Computed values

Formula & Symmetry & Functional & net spin moment [Bohr magnetons per atom] & experiment \\
\hline
cobalt & No. 227 & DFT (PBE) & 1.7 & Co (P63/mmc): saturation moment per atom = 1.72 μB (from saturation magnetisation) \\